Computed values

1. rutile TiO2 with 1 Mg_Ti and 1 V_O per 8-f.u. cell, lowest arrangement found, (110) film at 0% biaxial strain, space group Cm, the ideal rutile cell's axes a ≤ b, single domain at 0 K and fixed strain: GGA-PBEsol (remark: the same calculation in r2SCAN+rVV10 missed its lab check; for one orientation of the dopants; the cell is polar, so this may be a frozen ferroelectric's response; r2SCAN+rVV10 missed a lab check of how strain shifts anatase's soft mode; undoped rutile TiO2 comes out much too soft) out-of-plane induced polarization at 1 MV/cm (softer sense) 8.59 μC/cm2, out-of-plane energy storage density at 1 MV/cm (softer polarity) 4.69 J/cm³
2. rutile TiO2 with 2 Al_Ti and 1 V_O per 8-f.u. cell, lowest arrangement found, (101) film strained 50% of the way to the lattice of MoO2, space group P1, the ideal rutile cell's axes, single domain at 0 K and fixed strain: DFT-LDA (remark: the same calculation in r2SCAN+rVV10 missed its lab check; r2SCAN+rVV10 missed a lab check of how strain shifts anatase's soft mode; undoped rutile TiO2 comes out much too soft) out-of-plane induced polarization at 1 MV/cm (softer sense) 5.35 μC/cm2, out-of-plane energy storage density at 1 MV/cm (softer polarity) 2.64 J/cm³